DFT results

compound & space group & system & theory & remark & result \\
\hline
indium gallium oxide (amorphous, 1 In per 5 Ga) & - & O atom (bonded to 3 Ga; 2.55 Å from the defect) at interstitial H (charge +1; as a hydroxyl; nearest metals Ga at 2.5 Å, Ga at 2.5 Å, Ga at 2.7 Å, Ga at 2.8 Å and Ga at 3.1 Å) & HSE06 on r²SCAN geometries & such values missed their lab check; a learned potential made the glass & quadrupole coupling C_Q of ¹⁷O 5.22 MHz \\
interstitial Cl in amorphous InGaZnO4 (cooled at 270 K/ps) & - & at a site where it rests at charge -1 as a chloride ion, with Cl bonded to In at 2.48 Å, In at 2.90 Å, Fermi level at the conduction band minimum, against ½Cl2 & DD-PBE0 & a learned potential made the glass; not checked against measurements; one site in one model & formation energy (charge -1) -2.10 eV \\
gas-phase reaction Ru(OAc)3 → Ru(OAc)2 + OAc & - & - & ωB97M(2)//PBE0-D3(BJ) & not checked against measurements & bond dissociation enthalpy at 298 K 345.9 kJ/mol \\
monoclinic Ga2O3 (β phase, C2/m) with a substitutional W density of 6.3×10²⁰/cm³ (1.67% of the Ga lattice sites) & - & dopants: neutral and periodic, site neighbors: 6 O, lattice: undoped r2SCAN, site symmetry: m, SOC: off & TASK on r²SCAN geometries & the same calculation in HSE06 missed its lab check; other states lie between the host-like edges & calculated change in the band gap on doping (between the host-like band edges) 0.061 eV \\
gas-phase dissociative ionization e⁻ + PH2(OSiMe3) → PH(OSiMe3)⁺ + H + 2 e⁻ & - & - & CCSD(T)//ωB97X-D3(BJ) & not checked against measurements & thermochemical threshold energy at 0 K 10.68 eV \\
cleavage of the Ge–Si bond by aqueous OH⁻ in the GeH(OH)2-SiH3 cluster model of SiGe & - & associative pathway, 3 additional explicit waters, etchant concentration 1 mol/L & DLPNO-CCSD(T)/CBS//B3LYP-D4 plus ωB97M-V/SMD solvation & this method missed its lab check; the change with temperature is unreliable; ωB97M-V's barriers for Ge and SiGe are far above those from measured etch rates & log10 of the Eyring rate per bond in s⁻¹ (80 °C, 1 mol/L of etchant) -1.7 \\
indium gallium oxide (amorphous, 3 In per 1 Ga) & - & In atom (bonded to 5 O; 3.51 Å from the defect) at interstitial H (charge +1; as a hydroxyl; nearest metals In at 2.6 Å, In at 2.7 Å, In at 2.8 Å, Ga at 2.9 Å and In at 3.5 Å) & DFT (r2SCAN) & such values missed their lab check, which had only other elements; a learned potential made the glass & quadrupole coupling C_Q of ¹¹⁵In -236 MHz; field-gradient asymmetry η 0.17 \\
amorphous HfO2 with 6.7 OH per nm² & - & C atom (bonded to 3 H and C) of intact adsorbed acetic acid, coverage 0.84 per nm² & HSE06 ΔSCF on r²SCAN+rVV10 geometries & not checked against measurements; one small patch, and a learned potential made the glass & core-level C 1s binding-energy shift (relative to C bonded to 3 H and C in gaseous AcOH) -0.82 eV \\
outward diffusion of H at the stepped Ir(211) surface & - & the most weakly bound atom of an adsorbed layer of 9.6 H atoms/nm² (7 per cell), with the others left on the surface, from its most stable site up to 2.15 Å deep to that on the surface & rev-vdW-DF2 & not checked against measurements & overall barrier (without zero-point energy) 0.04 eV; zero-point correction to the barrier 0.03 eV; rate prefactor (300 °C) 8.9e+12 s⁻¹ \\
Cl solute at the Σ19 (116)/[1-10] symmetrical tilt grain boundary of bcc Mo & - & ground-state solute position, one solute per 0.61 nm² of boundary & DFT (r2SCAN) & - & shortest Cl-Mo distance from the solute 2.41 Å; Bader charge of the Cl solute -0.88 e; Voronoi volume of the Cl solute 15.5 Å³ \\
clean, distorted cubic TaN(100) surface & - & O atom (bonded to H and O, and to Ta of the surface) of intact adsorbed H2O2, surface coverage 0.65 nm⁻² & RPBE ΔSCF on r²SCAN+rVV10 geometries & not checked against measurements; the thin slab distorts; the surface is metastable, as it has a lower form; the slab is probably too thin, so it may be 0.4 eV off; at best metastable, as a reacted form is lower & core-level O 1s binding-energy shift (relative to O bonded to H and O in gaseous H2O2, after adding the adsorbate-free surface's work function) -4.04 eV \\
(0001)-oriented β-Si3N4 covered by NH2 and NH species at respective areal densities of 6.0 and 6.0 per nm² & - & etch step (*N)2(*NH)Si(OH) + H2O(g) → (*N)2Si(OH)2···*NH2 (H2O adding across the Si-N back bond (to *NH), with a neighbouring group of the surface as the proton's relay), 1.50 nm² surface cell & r²SCAN+rVV10 & - & length of the new Si-O bond in the product 1.76 Å; length of the new N-H bond in the product (shorter of two) 1.02 Å; length of the new N-H bond in the product (longer of two) 1.03 Å \\
methylated amorphous SiO2 with 2.8 Si-CH3/nm² and 1.4 OH/nm² (model of SiOCH) & - & reaction O-H* + Ru(EtCp)(dmpd) → O-Ru(dmpd)* + EtCpH (Ru(EtCp)(dmpd) = (2,4-dimethylpentadienyl)(ethylcyclopentadienyl)ruthenium), 10 Pa gas pressure, 1.45 nm² cell & transition-state theory on HSE06-D3(BJ)//r²SCAN+rVV10 & r2SCAN+rVV10 missed its lab check on sticking probabilities; one patch of a glass that a learned potential made; the slab may have a lower form; with estimated vibrations & log10 of the rate constant of the reaction from the adsorbed state in s⁻¹ (250 °C) -5.9 \\
Cu (copper) & Fm-3m & self-supporting film (orientation (110), thickness 1.77 nm), 14 ML, T = 300 K, I ∥ [001] & PBEsol on rescaled r²SCAN geometries & not checked against measurements & ballistic conductance per width (Fermi level shifted by -0.2 eV) 21.5 G₀/nm; ballistic conductance per width (Fermi level shifted by -0.1 eV) 21.7 G₀/nm; ballistic conductance per width (Fermi level shifted by +0.1 eV) 22.8 G₀/nm; ballistic conductance per width (Fermi level shifted by +0.2 eV) 22.9 G₀/nm \\
Si(001)-2×1 surface without adsorbates & - & band of the Ge-Si stretch of SiH3 bonded to Ge (mixed with the motion of the slab's own bonds; one mode per cell) at the reacting site after the step SiH4(g) → SiH3* + H* (at neighbouring atoms of two dimers in one row (bare Si and bare Ge)), cell area 2.4 nm² & r²SCAN+rVV10 & not checked against measurements; this method's intensities are noisy on Si and Ge, and weak ones by twofold or more; the product may have lower forms & infrared intensity (per cell, field normal to the surface) 0.0 km/mol \\
CuAl2 & I4/mcm & (111) surface, outer planes as cut: Al2/Al/Cu2/Al at depths of 0.0/0.6/0.8/1.0 Å, axes: 6.0 × 6.0 × 4.9 Å & optB88-vdW//rev-vdW-DF2 & not checked against measurements & surface energy (at mid-range chemical potentials) 1.22 J/m² \\
amorphous 3:1:1 indium-gallium-zinc oxide & - & O atom (bonded to 4 Zn; 3.07 Å from the defect) at interstitial H (charge +1; as a hydroxyl; nearest metals Zn at 2.4 Å, Zn at 2.4 Å, In at 2.6 Å, Zn at 2.8 Å and Zn at 2.9 Å) & HSE06 on r²SCAN geometries & such values missed their lab check; a learned potential made the glass & quadrupole coupling C_Q of ¹⁷O -0.37 MHz \\
elementary step CH3C(C)CH* + * → CH3CC* + CH* on Ni(111) & - & - & rev-vdW-DF2 & - & C-C distance in the transition state (breaking bond) 2.04 Å; magnitude of the transition state's imaginary frequency (rigid slab) 268 cm-1; net Bader charge on the adsorbate in the transition state -0.86 e; zero-point correction to the forward barrier -0.07 eV \\
the aqueous cleavage of the Si-Si bond of Si(OH)-Si under the dimer of a nine-atom cage cut from Si(100) and capped with H (a cluster model of silicon) by HF2⁻ & - & 3 further explicit waters, etchant at 1 mol/L, associative path & LC-ωPBE-D3(BJ)/SMD//B3LYP-D4 & this method missed its lab check & Gibbs energy of the product complex relative to the separated reactants (25 °C) -55.3 kJ/mol \\
acid-hydrolytic rupture of the Si–N linkage of Si(NH2)F2-N(SiH3)2 (a molecular model of silicon nitride) by H3O⁺ in aqueous media & - & associative pathway, 3 additional explicit waters, etchant concentration 1 mol/L & ωB97M-V/SMD//B3LYP-D4 & this method missed its lab check & electronic energy of the reactant complex relative to the separated reactants -36.4 kJ/mol; electronic energy of the first transition state relative to the separated reactants (Si-O forms) -37.1 kJ/mol; electronic energy of the first intermediate relative to the separated reactants (adduct) -76.3 kJ/mol; electronic energy of the second transition state relative to the separated reactants (H transfer) -73.7 kJ/mol; electronic energy of the second intermediate relative to the separated reactants (adduct) -86.7 kJ/mol; electronic energy of the third transition state relative to the separated reactants (H transfer) -52.7 kJ/mol \\
gaseous CrO2H(OiPr) & - & name: hydrido(isopropoxo)dioxochromium & binary-encounter-Bethe (BEB) theory on Hartree-Fock orbitals with an ωB97M-V threshold & not checked against measurements; its ionization threshold is unsure; Hartree-Fock's electronic state may differ from DFT's & electron-impact ionization rate coefficient (Maxwellian electrons, kT = 2 eV) 1.3e-16 m³/s; electron-impact ionization rate coefficient (Maxwellian electrons, kT = 3 eV) 1.4e-15 m³/s; electron-impact ionization rate coefficient (Maxwellian electrons, kT = 5 eV) 1.2e-14 m³/s; electron-impact ionization rate coefficient (Maxwellian electrons, kT = 10 eV) 7.8e-14 m³/s \\
reaction Ti(N(CH3)2)2Cl2* + SiH3* → Ti(N(CH3)2)2Cl* + SiH3Cl* on Si-terminated C54-TiSi2(111) & - & - & harmonic transition-state theory on optB88-vdW//rev-vdW-DF2 & the same calculation in rev-vdW-DF2 missed its lab check on barriers; a pose with a barely broken bond is lower & log10 of the backward rate constant in s⁻¹ (300 °C, per site at unit coverages) 6.9 \\
amorphous In-Ga-Zn oxide (In:Ga:Zn = 1:1:4) & - & O atom (bonded to 1 In and 3 Zn; 3.97 Å from the defect) at an O vacancy holding one H (charge +1; as H on metal; the missing O was bonded to 1 Ga and 3 Zn; nearest metals Ga at 1.7 Å, Zn at 1.9 Å, Zn at 2.5 Å, Zn at 2.6 Å and Zn at 3.2 Å) & DFT (r2SCAN) & not checked against measurements; a learned potential made the glass; includes a lasting rearrangement of the glass; without the cell's charged background, about 0.2 eV higher per unit of positive charge; with the core hole its sign may differ & initial-state O 1s binding-energy shift (relative to its element's mean in the defect-free film) 0.27 eV; initial-state O 1s binding-energy shift (relative to the same atom without the defect) 0.29 eV \\
amorphous 4:2:3 indium-gallium-zinc oxide & - & O atom (neighbours Zn at 2.00 Å (which has 4 O), Zn at 2.01 Å (4 O), Zn at 2.05 Å (4 O), In at 2.06 Å (4 O); 2.7 Å from the defect) at an O vacancy (charge +1; the missing O was bonded to 3 In; nearest metals In at 2.1 Å, In at 2.1 Å, In at 2.5 Å, Zn at 2.9 Å and In at 3.3 Å) & HSE06 on r²SCAN geometries & not checked against measurements; a learned potential made the glass; it may ionize in a larger cell; this form is never the stable one in HSE06 & isotropic ¹⁷O hyperfine coupling -93.0 MHz; principal ¹⁷O hyperfine value (smallest in size) -78.0 MHz; principal ¹⁷O hyperfine value (middle in size) -79.0 MHz; principal ¹⁷O hyperfine value (largest in size) -123 MHz \\